According to r2SCAN meta-GGA, heavily phosphorus-doped SnO2 (P42/mnm) with 2.08% tin-site substitution (5.7×10²⁰ cm⁻³) (periodic neutral impurities, r2SCAN lattice of the undoped host, spin-orbit coupling neglected) (remark: the same calculation in HSE06 missed its lab check) has an optical bandgap increase with EF raised rigidly in the undoped host bands to give the same electron count of 1.027 eV, a rigid-band conductivity effective mass of the pure host at the same free-electron density of 0.344 m_0 and an unscreened plasmon energy of the undoped host at matched electron density in the rigid-band approximation (RBA) of 1.52 eV.

At the HSE06 on r²SCAN geometries level, GaAlAs2 (P-4m2) doped with cadmium to 6.8×10²⁰ cm⁻³ (6.25% of the gallium sites) (ordered alloy, periodically repeated neutral dopants, lattice constants fixed at the undoped r2SCAN values, no SOC) (remark: this method missed its lab check) shows an increase in the optical gap ΔEg,opt of 0.232 eV, a m*_opt (holes) of 0.494 m_0 and a ħω_p of 1.38 eV.